First-principles data

At the TASK on r2SCAN geometries level, InAlP$_2$ (P-4m2) with Te replacing 6.25% of the P atoms, i.e. 1.4×10²¹ Te atoms per cm³ (ordered alloy phase, periodic dopants in the neutral charge state, undoped r2SCAN lattice vectors, spin-orbit effects omitted) (remark: the same calculation in HSE06 missed its lab check; the sampled k-points may miss some valleys) shows an E$_F$ − E$_{VBM}$ of 2.763 eV, an optical effective mass of electrons m*$_{opt}$ of 0.461 m_e and an intraband plasma frequency of 2.02 eV. According to G0W0@ωB97X-D3(BJ)//ωB97X-D3(BJ), gaseous Sn(OH)(iPr-amd) (name: (N,N'-diisopropylacetamidinato)(hydroxo)tin) has a binding energy of occupied level 1 counted down from the HOMO, degenerate levels counted once of 8.2 eV. According to harmonic transition-state theory on r2SCAN+rVV10//rev-vdW-DF2, the dissociation of adsorbed Al(CH$_3$)Cl into adsorbed Al(CH$_3$) and Cl on Rh(100) (remark: the same calculation in rev-vdW-DF2 missed its lab check on barriers; the path may rise further; only an estimate, as no saddle converged) has a log10 of the rate constant of the forward reaction in s⁻¹ at 200 °C of 8.6, a log10 of the rate constant of the forward reaction in s⁻¹ at 300 °C of 9.2, a log10 of the rate constant of the forward reaction in s⁻¹ at 400 °C of 9.7 and a log10 of the reverse rate constant in s⁻¹ at 300 °C, per site at unit coverages of 3.0. At the DFT (r2SCAN) level, an O atom (bonded to 3 In and 1 Ga at 1.89 to 2.46 Å) in In-Ga-O in the amorphous phase (In:Ga at. ratio 2:1) (pristine structure from quench run 5) (remark: such values missed their lab check; a learned potential made the glass) shows a C_Q(¹⁷O) of 1.41 MHz and an asymmetry parameter of the nuclear quadrupole interaction of 0.80. At the r2SCAN+rVV10 level, polar orthorhombic (Pca21) Hf0.75Zr0.25O2 with Si on 3.12% of the cation sites (stress-free, one quasi-random Hf23Zr8SiO64 cell, uniform polarization reversal through the tetragonal structure) (remark: the tetragonal structure is distorted) shows a mean anion displacement relative to the cations of 0.518 angstrom and an average dynamical charge per anion along the switching path of -1.94 e. At the HSE06 on r2SCAN geometries level, an O atom (bonded to 3 Ga at 1.88 to 1.91 Å) (the higher in coupling of 2 such) in In-Ga-O in the amorphous phase (In:Ga at. ratio 1:5) (pristine structure from quench run 5) (remark: such values missed their lab check; a learned potential made the glass) shows a C_Q(¹⁷O) of 6.69 MHz. At the TASK on r2SCAN geometries level, O-doped GaAlAs$_2$ (P-4m2, 1.56% of As sites substituted, 3.4×10²⁰ cm⁻³) (ordered alloy, periodic array of neutral dopants, at the undoped r2SCAN lattice, site symmetry mm2, no spin-orbit coupling) (remark: not checked against measurements; another form is close in energy, and other methods may prefer it) shows a computed mean energy of the 2nd-lowest spin-majority impurity band within the band gap above the VB edge of 1.59 eV, a computed bottom of the second-lowest majority-spin impurity band in the gap above the valence band edge of 1.50 eV, a computed E$_{top}$ − E$_{VBM}$ of the second-lowest majority-spin impurity band in the gap of 1.76 eV, an electron occupancy of the next-to-lowest majority-spin impurity band in the gap of 0.0 %, a fraction on the oxygen atom of the second-lowest majority-spin impurity band in the gap of 4 % and a weight of the second-lowest majority-spin in-gap impurity band on the atoms neighboring O of 48 %. According to DD-r2SCAN, a substitutional Mn impurity at the Ti site (Mn$_{\mathrm{Ti}}$) in tetragonal strontium titanate (space group I4/mcm, #140) (net magnetization 4 μB (q = -1), 5 μB (q = -2)) (remark: depends on the cell's size; may include a distortion of the host itself; such values missed their lab check) has an energy released on relaxing charge state -1 from the equilibrium geometry of charge state -2 to its own of 1.31 eV, a Huang-Rhys parameter for charge state -1, from the relaxed geometry of charge state -2 of 34, a ħω_eff, charge state q = -1, along the -1/-2 configuration coordinate of 33 meV, a ħω_eff, charge state q = -2, along the -1/-2 configuration coordinate of 33 meV and a luminescence band width at 0 K for capture of a hole by the defect with charge -2 of 0.56 eV. At the RPBE on r2SCAN geometries level, substitutional indium on an tantalum site in a-TaC (mean across local environments, one per site) (remark: not checked against measurements; a learned potential made the glass; some hops differ from the host atom's; sites were chosen for an easy hop of the host's atom) shows a binding energy to a neighboring Ta vacancy (positive = attractive) of 0.69 eV. At the HSE06 ΔSCF on r2SCAN+rVV10 geometries level, a surface F atom (bonded to Si, and to Hf of the adsorbate; level with the adsorbate-free surface's top heavy atom) beside intact adsorbed Hf(OMe)4 on β-phase Si$_3$N$_4$(0001) with F and NH densities of 6.0 and 6.0 per nm² (adsorbed at a surface density of 0.67 × 10¹⁴ per cm²) (remark: its lab check passed, but had no case like this; at best metastable, as a reacted form is lower) shows a F 1s core ionization energy (relative to the vacuum level of the surface with no adsorbate, calibrated using one experimental peak) of 692.31 eV. According to r2SCAN+rVV10//rev-vdW-DF2, the elementary step CCHNH* → CCHN* + H* at the Co/Si-terminated (110) surface of CoSi$_2$ (remark: the same calculation in rev-vdW-DF2 missed its lab check) has an E$_a$ from the adsorbed reactant of 1.29 eV. According to DFT (r2SCAN), an interfacial N dangling bond backed by two Ga and one Al, with F added, in SiO$_2$ on the polar faces of Al$_{0.25}$Ga$_{0.75}$N (1.1 Å inside Al$_{0.25}$Ga$_{0.75}$N from interface 2, SiO$_2$/Al$_{0.25}$Ga$_{0.75}$N on the (000$\bar{1}$) N face) (remark: one site in one model; shallow levels aren't counted; a lower structure may be missing; the passivant doesn't stay bonded at the defect; the defect moves or rebonds away from this site) has a most stable defect charge state with the Fermi energy at the valence-band maximum of Al$_{0.25}$Ga$_{0.75}$N of 0.00 e and a stable charge state for the Fermi level at the Al$_{0.25}$Ga$_{0.75}$N conduction band minimum of -2 e. At the DD-PBE0 on HSE06 geometries level, the N–Al complex (N$_{\mathrm{O}}$–Al$_{\mathrm{La}}$) in hexagonal lanthanum oxide (space group P$\bar{3}$m1, #164) (charge 0, spin 1/2, on the O site with 6 La at a mean 2.73 Å, about Cs symmetry, nucleus: O with 1 Al at 1.80 Å and 3 La at 2.55 to 2.66 Å, 3.2 Å from the atom with the most spin, mean of 2 alike) (remark: this charge is never the stable one) shows a ¹⁷O Fermi contact term of -4.30 MHz, a ¹⁷O dipolar hyperfine coupling T (A∥ = a$_{iso}$ + 2T) of -3.00 MHz, an eQV_zz/h at the ¹⁷O nucleus of -1.52 MHz and a Voronoi spin population of the atom of 0.018 electrons. According to r2SCAN+rVV10, the reaction HI(g) → I(surface) + 1/2 H2(g) on InP(110) surface carrying 8.2 adsorbed iodine atoms per nm², with no adsorbates beforehand (in-plane supercell area: 1.47 nm2) (remark: this method missed its lab check on metals; a rebuilt layer, which a real surface needn't reach) has a mean ΔE$_{rxn}$ from zero up to this coverage of -1.18 eV. At the HSE06 on r2SCAN geometries level, an O atom (bonded to 4 In; 2.27 Å from the defect) at an O vacancy (charge +2; the missing O was bonded to 3 In; nearest metals In at 2.1 Å, In at 2.3 Å, In at 2.4 Å, In at 3.0 Å and In at 3.2 Å) in amorphous In-Ga-Zn oxide (In:Ga:Zn = 5:1:6) (remark: such values missed their lab check; a learned potential made the glass; the sign means little, as η is near 1) shows a C_Q(¹⁷O) of 1.71 MHz. According to PBEsol on r2SCAN geometries, Co impurity in iridium monosilicide (IrSi) (space group Pnma, #62) (chemical potentials bounded by the elemental phases or spontaneous vacancy formation, competing compounds not considered) (remark: the same calculation in r2SCAN missed its lab check; this route is in doubt) has an equilibrium activation energy for diffusion by the Si vacancy mechanism, relative to its most stable site (Ir-rich limit) of 3.96 eV and an equilibrium activation energy for diffusion by the Si vacancy mechanism, relative to its most stable site (Si-rich limit) of 8.33 eV. According to r2SCAN + a Boltzmann size-effect model, CaAg$_2$ (space group Imma, #74) (monocrystalline with (111) top facet, current flow along [1$\bar{1}$0], zero surface specularity) (remark: not checked against measurements; its bulk resistivity comes from a calculation that missed its lab check) has a thin-film resistivity at 295 K and 5 nm thickness of 27.8 μΩ cm, a thin-film resistivity at 295 K and 10 nm thickness of 18.8 μΩ cm and a thin-film resistivity at 295 K and 20 nm thickness of 13.8 μΩ cm. At the dielectric-dependent r2SCAN hybrid on r2SCAN geometries level, Ni substituting for Si at the 90° Si-core basal Shockley partial in silicon carbide (SiC) (space group P6$_3$mc, #186) (4H polytype, Burgers vector 1/3⟨1-100⟩, line along ⟨11-20⟩, glide plane (0001), core structure: glide set, with the single-period reconstruction, one defect per 12.3 Å of line) (remark: the same calculation in r2SCAN missed its lab check in Si) shows an E$_b$ to the dislocation (q = -1, E$_b$ > 0 attractive) of 2.09 eV. At the PBE0-D3(BJ)//ωB97X-D3(BJ) level, the gas-phase abstraction Sc(Me-amd)3 + CH3 → Sc(CH3NC(CH3)NCH2)(Me-amd)2 + CH4 (Me-amd: N,N'-dimethylacetamidinate) (remark: the same calculation in ωB97M-V missed its lab check on transition metals' reaction enthalpies) shows a 298 K reaction enthalpy of -85.8 kJ mol⁻¹. At the hybrid DFT (HSE06) level, the Mg–C complex (Mg$_{\mathrm{Hf}}$–C$_{\mathrm{O}}$) in baddeleyite-type hafnium oxide (spin-1 defect with charge 0, at the oxygen site surrounded by 3 hafnium atoms at an average of 2.08 Å, symmetry close to C1) (remark: the ground state is unsure) shows a total spin population on the C atoms of 1.24 electrons, a total spin population on the Hf atoms of 0.22 electrons, a total spin population on the Mg atoms of 0.03 electrons and a total spin population on the O atoms of 0.52 electrons. At the HSE06 ΔSCF on r2SCAN+rVV10 geometries level, a C atom (in C2H6AlO; bonded to 3 H and Al) of the adsorbed product of the step O-AlMe2* + H2O2 → O-AlMe(OMe)* + H2O (earlier: AlMe3 monomer binds at O-H and loses Me as CH4) on hydroxylated α-Al$_2$O$_3$(0001) (15.3 bridging OH/nm²) (adsorbed at a surface density of 0.73 × 10¹⁴ per cm²) (remark: its lab check passed, but had no case like this; the product may have lower forms) shows a C 1s core ionization energy (relative to the vacuum level of the surface with no adsorbate, calibrated using one experimental peak) of 287.80 eV. At the hybrid DFT (HSE06) level, interstitial H near the interfaces of Hf$_{0.5}$Zr$_{0.5}$O$_2$ on an interfacial SiO$_2$ layer on Si(001) (1.7 Å deep in amorphous SiO$_2$, measured from interface 2, its first interface with Hf$_{0.5}$Zr$_{0.5}$O$_2$, bonded to 1 O when charged +1, to 2 Hf when charged -1) (remark: one site in one model) shows a total spin moment in charge state 0 of 1 μB, an IAO charge of the H atom, charge state 0 of 0.01 e and a Hirshfeld spin population of the most spin-polarized atom, H, charge state 0 of 0.67 μB. According to HSE06-D3(BJ) on r2SCAN+rVV10 geometries, a bilayer of GaSe-type GaInS2 (S-In-Ga-S from the bottom) on GaSe in AbbA CaaC stacking (stacking listed bottom to top, anions in uppercase, layers strained to a common in-plane lattice constant) (remark: not checked against measurements; sensitive to the layer spacing, which this method didn't relax) has a stacking energy relative to AbbA BccB of -2.67 meV per unit cell. At the rev-vdW-DF2//r2SCAN+rVV10 level, the removal of one surface atom as GaBr3(g) on GaAs(110) surface carrying 11.8 adsorbed bromine atoms per nm², with no adsorbates beforehand (in-plane supercell area: 1.35 nm2) (remark: not checked against measurements; a rebuilt layer, which a real surface needn't reach; an upper bound) shows a ΔE$_{removal}$ at the most favorable site found, with any ligands drawn from the surface of 0.90 eV. At the r2SCAN molecular dynamics level, the recoil ejection of Pd from the surface of clean (100)-oriented palladium surface (outward kick perpendicular to the surface on the top-layer Pd that is the highest atom, 8 Pd-Pd surface bonds, 1.21 nm² supercell at 0 K) (remark: this method missed its lab check on differences between elements' cohesive energies; r2SCAN probably overstates the slab's magnetism) shows a min. recoil energy required for ejection of 5.23 eV and a ratio of threshold recoil energy to frozen-atom removal energy of 1.07. According to ωB97M-V/C-PCM//B3LYP-D4, the aqueous-phase reaction SiH$_3$-SiH$_3$ + HF$_2$⁻ (Si–Si cleavage, Si cluster model) (2 extra explicit H2O, [etchant] = 1 M, associative pathway) (remark: this method missed its lab check; the change with temperature is unreliable) has a log10 of the pseudo-first-order Eyring rate constant per bond in s⁻¹ at 80 °C and 1 mol/L etchant of -2.3. At the DFT (r2SCAN) level, lithium fluoride (LiF) (space group Fm$\bar{3}$m, #225) (under uniaxial tension along [110], all other stress components relaxed) (remark: past the first instability in r2SCAN) shows a length of the most stretched Li–F bond at 30% tensile strain of 2.335 angstrom, a length of the most stretched Li–F bond at 32.5% tensile strain of 2.366 angstrom and a length of the most stretched Li–F bond at 35% tensile strain of 2.399 angstrom. At the rev-vdW-DF2 level, AlH$_3$(N(CH$_3$)$_3$) adsorbed at the Al/Ru-terminated (110) face of RuAl (remark: this method missed its lab check) shows an adsorption energy E$_{ads}$ (negative = bound) of -3.71 eV and a formation energy referenced to solid Al and gas-phase CH$_4$, NH$_3$ and H$_2$ of -1.10 eV. At the r2SCAN+rVV10 on r2SCAN geometries level, cleavage through a sheet of B on N sites in the (10-10) plane of TaN (space group P-6m2) (WC-type structure, 2.95 B per nm² or 1 per 4 primitive cells of the plane, neutral cell, cut between atomic planes 1.70 Å apart, with N outermost on one side and Ta on the other) (remark: not checked against measurements; r2SCAN probably overstates the clean faces' magnetism; the guest affects this cut only indirectly) shows a rigid ΔW$_{sep}$ per B atom (doped minus pure crystal) of -1.66 eV, an ideal cleavage strength (rigid separation, estimated at the opening where the r2SCAN stress peaks) of 54.1 GPa and a relative shift of the maximum traction from the pure-crystal value, estimated at the opening of maximum traction in r2SCAN of -16.8 %. According to harmonic transition-state theory on rev-vdW-DF2, the reaction SiH2Cl2* → SiH2Cl* + Cl* on Si-terminated PtSi(011) (axes b < a < c) precovered with 15.8 Si per nm² (1.58 nm² cell) (remark: this method missed its lab check on clean surfaces' barriers; the surface itself rearranges; the layer rearranges into a lower form than its reference; the search may have missed a lower arrangement of the layer) has a log10 of the reverse rate constant in s⁻¹ at 300 °C, per site at unit coverages of -3.3. At the DFT-PBEsol level, a lone Cu adatom on two epitaxial Al monolayers strained to the in-plane lattice of the underlying Ru(0001) (remark: not checked against measurements; the adatom is metastable, as it's lower once it enters or rearranges the surface; the added element's arrangement is assumed) shows a surface migration energy by the hopping mechanism, easiest direction of 0.004 eV and an exchange-mechanism migration barrier of the adatom at the surface of 0.003 eV. According to r2SCAN-D4//ωB97X-D3(BJ), the gas-phase protolysis MoHCp(CO)3 + N2H4 → Mo(NH2NH)Cp(CO)3 + H2 (remark: the same calculation in ωB97M-V missed its lab check on activation energies; part of the path wasn't followed, so the barrier may be higher) has an activation enthalpy ΔH‡ at 298 K for the singlet pathway from isolated reactants of 213.4 kJ mol⁻¹.